{"formula": "PbPdHfO₄", "sg": "I4mm, No. 107", "xc": "GGA-PBE", "remark": "doubtful: the gap is so narrow that the bands may be crossed or inverted", "computed minimum direct band gap [eV]": 0.110}
{"formula": "CrSi2", "sg": "P6422", "case": "-2.25% biaxial strain in the (0001) plane", "xc": "r²SCAN", "wavenumber of the lowest-lying optical phonon at the Brillouin zone centre (negative if imaginary) [cm-1]": 214.4}
{"formula": "Mg7Hf", "sg": "Fm-3m", "xc": "MACE-MPA-0 (machine-learned potential)", "remark": "without LO-TO splitting", "maximum zone-center phonon frequency (no LO-TO splitting) [cm-1]": 236}
{"formula": "rhombohedral yttrium oxyfluoride", "sg": "R-3m, No. 166", "case": "(0001) in-plane biaxial strain of -1.2%", "xc": "PET-MAD-S 1.6 (machine-learned potential)", "strain-induced change in total energy [meV per atom]": 2.745, "mean in-plane stress (negative in compression) [GPa]": -2.878}
{"formula": "alpha-tungsten disilicide", "xc": "rev-vdW-DF2", "wavenumber of the lowest-lying optical phonon at the Brillouin zone centre (negative if imaginary) [cm-1]": 251.0}
{"formula": "ordered Hf₀.₅Zr₀.₅C", "sg": "P4/mmm, No. 123", "xc": "r²SCAN", "E_form [eV per atom]": -1.1}
{"formula": "SrCaO2", "sg": "R-3m", "xc": "SevenNet-l3i5 (machine-learned potential)", "bulk modulus B [GPa]": 90}
{"formula": "BTaC₂", "sg": "P6₃mc, No. 186", "xc": "RPBE", "wavenumber of the lowest-lying optical phonon at the Brillouin zone centre (negative if imaginary) [cm-1]": -79.88}
{"formula": "GaAl₂P₃", "sg": "Cm, No. 8", "xc": "GGA-PBE", "E − E(Imm2 ordering) [meV per atom]": -0.280}
{"formula": "Sc4AlGaN6", "sg": "C2/m", "xc": "GGA-PBE", "remark": "doubtful", "CBM effective mass [mₑ]": 0.38}
{"formula": "Mg₂AsBr", "sg": "R3m, No. 160", "xc": "LDA", "E_form [eV per atom]": -0.8}
{"formula": "PtCo₃Ti₂Si₂", "sg": "Pm, No. 6", "xc": "GGA-PBEsol", "E_form [eV per atom]": -0.5}
{"formula": "Mo2SeTe3", "sg": "P3m1", "case": "-1.5% biaxial strain in the (0001) plane", "xc": "GGA-PBE", "computed minimum direct band gap [eV]": 1.017}
{"formula": "SnTe2", "sg": "P-3m1", "xc": "rev-vdW-DF2", "wavenumber of the lowest-lying optical phonon at the Brillouin zone centre (negative if imaginary) [cm-1]": 95.35}
{"formula": "Cs₂YAgF₆", "sg": "Fm-3m, No. 225", "case": "biaxially strained by +4.5% in the (110) plane, cell otherwise fixed", "xc": "PET-MAD-S 1.6 (machine-learned potential)", "strain-induced change in total energy [meV per atom]": 20.29, "mean in-plane stress (negative in compression) [GPa]": 3.307}
{"formula": "ordered Hf₀.₅Ti₀.₅O₂", "sg": "I-4m2, No. 119", "xc": "PET-OMAD-S (machine-learned potential)", "average volume per atom [Å³ per atom]": 13}
{"formula": "B1 aluminum nitride", "case": "biaxially strained by -3% in the (001) plane, cell otherwise fixed", "xc": "MEAM (force field)", "wavenumber of the lowest-lying optical phonon at the Brillouin zone centre (negative if imaginary) [cm-1]": 401.6}
{"formula": "ordered Cd₀.₅Zn₀.₅Al₂O₄", "sg": "F-43m, No. 216", "xc": "MACE-MPA-0+D3(BJ) (machine-learned potential)", "wavenumber of the lowest-lying optical phonon at the Brillouin zone centre (negative if imaginary) [cm-1]": 156.3}
{"formula": "Mg₅In", "sg": "P-62m, No. 189", "case": "(0001) in-plane biaxial strain of +1.6%", "xc": "GGA-PBE", "mean in-plane stress (negative in compression) [GPa]": 1.006}
{"formula": "Re₂N₃F₃", "sg": "C2, No. 5", "case": "uniaxial strain ∥ [001]: +0.75%", "xc": "GGA-PBEsol", "longest F bond length in the first coordination shell [angstrom]": 2.074, "mean strain normal to the load axis [%]": -0.218}
{"formula": "HgPtO₂", "sg": "R-3m, No. 166", "xc": "GGA-PBEsol", "remark": "doubtful: it includes the strain energy of another functional's geometry", "E_form [eV per atom]": 0.0}
{"formula": "copper aluminum oxide", "sg": "R3m, No. 160", "xc": "TPSS", "remark": "doubtful", "density of states N(E) averaged over approximately EF ± 0.2 eV [states/eV per atom]": 0.311}
{"formula": "γ-triphosphorus pentanitride", "case": "(001) in-plane biaxial strain of -2.4%", "xc": "GGA-PBEsol", "mh* (harmonic average over directions) [mₑ]": 0.989, "strain-induced change in total energy [meV per atom]": 20.28, "mean in-plane stress (negative in compression) [GPa]": -14.85}
{"formula": "MnFe₂Ni₃", "sg": "P2/m, No. 10", "case": "(001) in-plane biaxial strain of -0.75%", "xc": "SevenNet-l3i5 (machine-learned potential)", "strain-induced change in total energy [meV per atom]": 1.644, "mean in-plane stress (negative in compression) [GPa]": -3.185}